[GGA-PBEsol] Pca2_1 ZrO₂:(La,Si) with 6.25% La and 3.12% Si on the cation sublattice and 1.56% charge-compensating V_O on the O sublattice, stress-free, one quasi-random Zr29La2SiO63 cell (remark: the cell is held, and may deform if free): mean static permittivity (at fixed strain) = 32.5, static permittivity along the long axis a (at fixed strain) = 28.6, static permittivity along b (at fixed strain) = 32.2, static permittivity along the polar axis c (at fixed strain) = 36.6
[GGA-PBEsol] vacancy-compensated Mg-doped Pca2₁ Hf₀.₅Zr₀.₅O₂, Mg on 6.25% of cation sites and vacancies on 3.12% of O sites, (111) film at 0% biaxial strain, one quasi-random Hf15Zr15Mg2O62 cell (remark: not checked against measurements): mean static permittivity (at fixed strain) = 24.3, static permittivity normal to the film (at fixed strain) = 24.8, mean optical permittivity = 5.16, static permittivity along the long axis a (at fixed strain) = 20.8, static permittivity along b (at fixed strain) = 25.5, static permittivity along the polar axis c (at fixed strain) = 26.6
[GGA-PBEsol] rutile TiO₂ with 1 Ti replaced by Ge in a supercell of 8 formula units, (101) film clamped to the lattice of RuO2, space group P-1, the ideal rutile cell's axes, single domain at 0 K and fixed strain (remark: the same calculation in r2SCAN+rVV10 missed its lab check; undoped rutile TiO2 comes out much too soft): mean static permittivity = 137, static permittivity normal to the film = 175, static permittivity along a = 136, static permittivity along b = 107, static permittivity along c = 169
[r²SCAN] tetragonal P42/nmc Hf₀.₅Zr₀.₅O₂ with Ba substituting 3.12% of the cation sites and charge-compensating vacancies on 1.56% of the O sites, clamped to the polar phase's (111) plane at -3% biaxial strain, in its own lowest orientation, one quasi-random Zr16Hf15BaO63 cell (remark: the same calculation in r2SCAN+rVV10 missed its lab check; the tetragonal cell is distorted, and is tetragonal only on average): mean static permittivity (at fixed strain) = 31.4, static permittivity normal to the film (at fixed strain, with its fourfold axis at about 55° to the film's normal) = 39.7, lowest principal static permittivity (at fixed strain) = 17.5, middle principal static permittivity (at fixed strain) = 29.4, highest principal static permittivity (at fixed strain) = 47.4
[GGA-PBEsol] tetragonal (P42/nmc) HfO2 with La on 6.25% of the cation sites and Ta on 6.25% of the cation sites, clamped to the polar phase's (001) plane at -2% biaxial strain, in its own lowest orientation, one quasi-random Hf28La2Ta2O64 cell (remark: the same calculation in r2SCAN+rVV10 missed its lab check; the tetragonal cell is distorted, and is tetragonal only on average): mean static permittivity (at fixed strain) = 27.8, static permittivity normal to the film (at fixed strain, with its fourfold axis along the film's normal) = 19.6, lowest principal static permittivity (at fixed strain) = 19.5, middle principal static permittivity (at fixed strain) = 30.1, highest principal static permittivity (at fixed strain) = 33.7
[r²SCAN+rVV10] monoclinic P21/c HfO₂ with 6.25% cation-site Sc doping and 1.56% of O sites vacant for charge compensation, clamped to the polar phase's (001) plane at 0% biaxial strain, in its own lowest orientation, one quasi-random Hf30Sc2O63 cell (remark: not checked against measurements): mean static permittivity (at fixed strain) = 17.1, static permittivity normal to the film (at fixed strain, with its long axis along the film's normal and its twofold axis in the film's plane) = 14.7, mean optical permittivity = 4.57, lowest principal static permittivity (at fixed strain) = 14.3, middle principal static permittivity (at fixed strain) = 18.2, highest principal static permittivity (at fixed strain) = 18.7
[HSE] monoclinic (P21/c) ZrO2 with Tm on 12.5% of the cation sites and compensating vacancies on 3.12% of the O sites, stress-free, one quasi-random Zr28Tm4O62 cell: mean static permittivity (at fixed strain) = 18.4, lowest principal static permittivity (at fixed strain) = 16.2, middle principal static permittivity (at fixed strain) = 18.7, highest principal static permittivity (at fixed strain) = 20.3
[r²SCAN] monoclinic P21/c HfO₂ with 6.25% cation-site Er doping and 1.56% of O sites vacant for charge compensation, clamped to the polar phase's (001) plane at -2% biaxial strain, in its own lowest orientation, one quasi-random Hf30Er2O63 cell (remark: not checked against measurements): mean static permittivity (at fixed strain) = 16.5, static permittivity normal to the film (at fixed strain, with its long axis along the film's normal and its twofold axis in the film's plane) = 14.6, mean optical permittivity = 4.52, lowest principal static permittivity (at fixed strain) = 14.2, middle principal static permittivity (at fixed strain) = 17.4, highest principal static permittivity (at fixed strain) = 18.0
[LDA] SrTiO₃ (perovskite, 8 f.u.) with Al-for-Ti substitution (×2) and O vacancy (×1), lowest arrangement found, stress-free, space group Amm2, pseudocubic axes a ≤ b ≤ c, single domain at 0 K and fixed strain (remark: the same calculation in r2SCAN+rVV10 missed its lab check; functionals disagree over twofold along one direction; the cell is polar, so this may be a frozen ferroelectric's response; omits the quantum motion that keeps real SrTiO3 non-polar): mean static permittivity = 129, static permittivity along a = 73.9, static permittivity along b = 73.9, static permittivity along c = 239
[r²SCAN] ZrO₂ (polar orthorhombic, No. 29) doped with La and W on 6.25% and 3.12% of the cation sites respectively, stress-free, one quasi-random Zr29La2WO64 cell: mean static permittivity (at fixed strain) = 28.4, static permittivity along the long axis a (at fixed strain) = 23.2, static permittivity along b (at fixed strain) = 30.9, static permittivity along the polar axis c (at fixed strain) = 31.2
[GGA-PBEsol] tetragonal P42/nmc HfO₂ with Nd substituting 6.25% of the cation sites and charge-compensating vacancies on 1.56% of the O sites, clamped to the polar phase's (111) plane at 0% biaxial strain, in its own lowest orientation, one quasi-random Hf30Nd2O63 cell (remark: the same calculation in r2SCAN+rVV10 missed its lab check; the tetragonal cell is distorted, and is tetragonal only on average): mean static permittivity (at fixed strain) = 35.7, static permittivity normal to the film (at fixed strain, with its fourfold axis at about 55° to the film's normal) = 37.3, lowest principal static permittivity (at fixed strain) = 24.2, middle principal static permittivity (at fixed strain) = 33.5, highest principal static permittivity (at fixed strain) = 49.5
[LDA] tetragonal P42/nmc ZrO₂ with La substituting 18.8% of the cation sites and charge-compensating vacancies on 4.69% of the O sites, stress-free, one quasi-random Zr26La6O61 cell (remark: the same calculation in r2SCAN+rVV10 missed its lab check; the tetragonal cell is distorted, and is tetragonal only on average; nearer to cubic than to tetragonal): mean static permittivity (at fixed strain) = 31.0, lowest principal static permittivity (at fixed strain) = 28.6, middle principal static permittivity (at fixed strain) = 30.0, highest principal static permittivity (at fixed strain) = 34.4
[GGA-PBEsol] ZrO₂, tetragonal, S.G. P42/nmc, cation sites 12.5% Ga and 12.5% Nb, stress-free, one quasi-random Zr24Ga4Nb4O64 cell (remark: the same calculation in r2SCAN+rVV10 missed its lab check; the tetragonal cell is distorted, and is tetragonal only on average; the cell is held, and may deform if free; linear only in small fields): mean static permittivity (at fixed strain) = 42.7, lowest principal static permittivity (at fixed strain) = 19.4, middle principal static permittivity (at fixed strain) = 49.0, highest principal static permittivity (at fixed strain) = 59.6
[GGA-PBEsol] (La, W) co-doped monoclinic HfO₂ (P21/c) with 12.5% La and 6.25% W on the cation sites, stress-free, one quasi-random Hf26La4W2O64 cell (remark: the monoclinic phase is strongly distorted): mean static permittivity (at fixed strain) = 26.8, lowest principal static permittivity (at fixed strain) = 18.8, middle principal static permittivity (at fixed strain) = 29.1, highest principal static permittivity (at fixed strain) = 32.4
[HSE] polar orthorhombic (Pca21) Hf0.5Zr0.5O2 with Al on 3.12% of the cation sites, Ga on 3.12% of the cation sites and compensating vacancies on 1.56% of the O sites, stress-free, one quasi-random Hf15Zr15AlGaO63 cell: mean static permittivity (at fixed strain) = 24.4, static permittivity along the long axis a (at fixed strain) = 19.9, static permittivity along b (at fixed strain) = 25.5, static permittivity along the polar axis c (at fixed strain) = 27.6
[r²SCAN+rVV10] (La, Nb) co-doped monoclinic ZrO₂ (P21/c) with 12.5% La and 12.5% Nb on the cation sites, stress-free, one quasi-random Zr24La4Nb4O64 cell: mean static permittivity (at fixed strain) = 23.7, lowest principal static permittivity (at fixed strain) = 18.4, middle principal static permittivity (at fixed strain) = 25.1, highest principal static permittivity (at fixed strain) = 27.5
[r²SCAN+rVV10 with PBEsol's Born charges and ε∞] yttrium- and vanadium-doped TiO₂ anatase (1 Y and 1 V in place of titanium in 8 formula units), lowest arrangement found, stress-free, space group Cm, the ideal anatase cell's axes a ≤ b, single domain at 0 K and fixed strain (remark: this method missed its lab check; a very soft mode makes the permittivity uncertain along one axis; functionals disagree over twofold along one direction; functionals give different space groups; the cell is polar, so this may be a frozen ferroelectric's response): mean static permittivity = 112, static permittivity along a = 263, static permittivity along b = 52.8, static permittivity along c = 21.4
[LDA] Ge-substituted Pca2₁ Hf₀.₅Zr₀.₅O₂, 6.25% of cation sites, (111) film at +2% biaxial strain, one quasi-random Hf15Zr15Ge2O64 cell (remark: not checked against measurements): mean static permittivity (at fixed strain) = 26.7, static permittivity normal to the film (at fixed strain) = 26.9, mean optical permittivity = 5.27, static permittivity along the long axis a (at fixed strain) = 20.3, static permittivity along b (at fixed strain) = 29.3, static permittivity along the polar axis c (at fixed strain) = 30.5
[GGA-PBEsol] Hf₀.₅Zr₀.₅O₂ (polar orthorhombic, No. 29) doped with Sc and Ta on 6.25% and 6.25% of the cation sites respectively, stress-free, one quasi-random Hf14Zr14Sc2Ta2O64 cell: mean static permittivity (at fixed strain) = 24.6, static permittivity along the long axis a (at fixed strain) = 21.7, static permittivity along b (at fixed strain) = 27.2, static permittivity along the polar axis c (at fixed strain) = 25.0
[HSE] (Sc, Nb) co-doped monoclinic HfO₂ (P21/c) with 3.12% Sc and 3.12% Nb on the cation sites, stress-free, one quasi-random Hf30ScNbO64 cell: mean static permittivity (at fixed strain) = 17.4, lowest principal static permittivity (at fixed strain) = 14.5, middle principal static permittivity (at fixed strain) = 17.9, highest principal static permittivity (at fixed strain) = 19.8
[GGA-PBEsol] tetragonal P42/nmc HfO₂ with Y substituting 6.25% of the cation sites and charge-compensating vacancies on 1.56% of the O sites, clamped to the polar phase's (001) plane at +2% biaxial strain, in its own lowest orientation, one quasi-random Hf30Y2O63 cell (remark: the same calculation in r2SCAN+rVV10 missed its lab check; the tetragonal cell is distorted, and is tetragonal only on average): mean static permittivity (at fixed strain) = 27.5, static permittivity normal to the film (at fixed strain, with its fourfold axis in the film's plane) = 28.1, lowest principal static permittivity (at fixed strain) = 18.0, middle principal static permittivity (at fixed strain) = 27.8, highest principal static permittivity (at fixed strain) = 36.7
[LDA] monoclinic (P21/c) ZrO2 with Ge on 12.5% of the cation sites, stress-free, one quasi-random Zr28Ge4O64 cell (remark: the monoclinic phase is strongly distorted): mean static permittivity (at fixed strain) = 19.9, lowest principal static permittivity (at fixed strain) = 16.6, middle principal static permittivity (at fixed strain) = 20.6, highest principal static permittivity (at fixed strain) = 22.6
[LDA] rutile TiO2 with 1 La for Ti and 1 Ta for Ti in 16 formula units, lowest arrangement found, stress-free, space group P1, the ideal rutile cell's axes a ≤ b, single domain at 0 K and fixed strain (remark: the same calculation in r2SCAN+rVV10 missed its lab check; the rutile cell is partly reconstructed; the rutile cell can't hold a distortion that may lower it; the cell is polar, so this may be a frozen ferroelectric's response; undoped rutile TiO2 comes out much too soft): mean static permittivity = 131, static permittivity along a = 96.8, static permittivity along b = 104, static permittivity along c = 191
[GGA-PBEsol] polar orthorhombic (Pca21) HfO₂, (001) film at +3% biaxial strain (remark: not checked against measurements): mean static permittivity (at fixed strain) = 26.7, static permittivity normal to the film (at fixed strain) = 26.0, mean optical permittivity = 5.12, static permittivity along the long axis a (at fixed strain) = 21.8, static permittivity along b (at fixed strain) = 32.2, static permittivity along the polar axis c (at fixed strain) = 26.0
[r²SCAN+rVV10 with PBEsol's Born charges and ε∞] CaTiO₃ (perovskite, 8 f.u.) with Mg-for-Ti substitution (×1) and O vacancy (×1), lowest arrangement found, stress-free, space group P1, pseudocubic axes a ≤ b ≤ c, single domain at 0 K and fixed strain (remark: this method missed its lab check; the cell is polar, so this may be a frozen ferroelectric's response; r2SCAN+rVV10 overestimates undoped CaTiO3's permittivity): mean static permittivity = 121, static permittivity along a = 105, static permittivity along b = 144, static permittivity along c = 115
[r²SCAN+rVV10] monoclinic P21/c Hf₀.₅Zr₀.₅O₂ with 18.8% cation-site Ga doping and 4.69% of O sites vacant for charge compensation, stress-free, one quasi-random Hf13Zr13Ga6O61 cell (remark: the cell is held, and may deform if free): mean static permittivity (at fixed strain) = 20.4, lowest principal static permittivity (at fixed strain) = 17.7, middle principal static permittivity (at fixed strain) = 18.6, highest principal static permittivity (at fixed strain) = 24.9
[r²SCAN] HfO₂, tetragonal, S.G. P42/nmc, cation sites 3.12% Lu and 3.12% Ta, stress-free, one quasi-random Hf30LuTaO64 cell (remark: the same calculation in r2SCAN+rVV10 missed its lab check; the tetragonal cell is distorted, and is tetragonal only on average; the cell is held, and may deform if free; functionals disagree widely): mean static permittivity (at fixed strain) = 35.5, lowest principal static permittivity (at fixed strain) = 18.8, middle principal static permittivity (at fixed strain) = 35.2, highest principal static permittivity (at fixed strain) = 52.4
[GGA-PBEsol] monoclinic (P21/c) ZrO2 with N on 3.12% of the anion sites and compensating vacancies on 1.56% of the O sites, clamped to the polar phase's (001) plane at -2% biaxial strain, in its own lowest orientation, Zr32O61N2 cell (remark: not checked against measurements): mean static permittivity (at fixed strain) = 19.6, static permittivity normal to the film (at fixed strain, with its long axis along the film's normal and its twofold axis in the film's plane) = 16.9, mean optical permittivity = 5.43, lowest principal static permittivity (at fixed strain) = 16.7, middle principal static permittivity (at fixed strain) = 20.7, highest principal static permittivity (at fixed strain) = 21.3
[r²SCAN+rVV10 with PBEsol's Born charges and ε∞] perovskite SrTiO3, (110) film at -0.5% biaxial strain, space group Cm, pseudocubic axes a ≤ b, single domain at 0 K and fixed strain (remark: this method missed its lab check; a very soft mode makes the permittivity uncertain normal to the film; functionals disagree on whether it's polar; the cell is polar, so this may be a frozen ferroelectric's response; its symmetry isn't settled; omits the quantum motion that keeps real SrTiO3 non-polar): mean static permittivity = 1170, static permittivity normal to the film = 840, static permittivity along a = 1400, static permittivity along b = 1270, static permittivity along c = 830
[LDA] (Gd, Nb) co-doped monoclinic ZrO₂ (P21/c) with 12.5% Gd and 12.5% Nb on the cation sites, stress-free, one quasi-random Zr24Gd4Nb4O64 cell: mean static permittivity (at fixed strain) = 21.2, lowest principal static permittivity (at fixed strain) = 16.8, middle principal static permittivity (at fixed strain) = 22.2, highest principal static permittivity (at fixed strain) = 24.5
[GGA-PBEsol] monoclinic (P21/c) ZrO2 with Ni on 3.12% of the cation sites and compensating vacancies on 1.56% of the O sites, stress-free, one quasi-random Zr31NiO63 cell: mean static permittivity (at fixed strain) = 20.3, lowest principal static permittivity (at fixed strain) = 17.0, middle principal static permittivity (at fixed strain) = 21.2, highest principal static permittivity (at fixed strain) = 22.7
[r²SCAN] tetragonal P42/nmc ZrO₂ with Ba substituting 3.12% of the cation sites and charge-compensating vacancies on 1.56% of the O sites, clamped to the polar phase's (111) plane at +1% biaxial strain, in its own lowest orientation, one quasi-random Zr31BaO63 cell (remark: the same calculation in r2SCAN+rVV10 missed its lab check; the tetragonal cell is distorted, and is tetragonal only on average): mean static permittivity (at fixed strain) = 35.8, static permittivity normal to the film (at fixed strain, with its fourfold axis at about 55° to the film's normal) = 31.8, lowest principal static permittivity (at fixed strain) = 22.8, middle principal static permittivity (at fixed strain) = 36.3, highest principal static permittivity (at fixed strain) = 48.2